| Compound | Case | Functional | Remark | Segregation energy from a substitutional site in bulk Ru (negative if bound) [eV] |
|---|---|---|---|---|
| Re at the (11-21)[1-100] symmetric tilt grain boundary in hcp Ru | substituting for Ru 0.7 Å from the boundary plane, one solute atom per 0.84 nm² | r2SCAN | this method missed its lab check | -0.01 |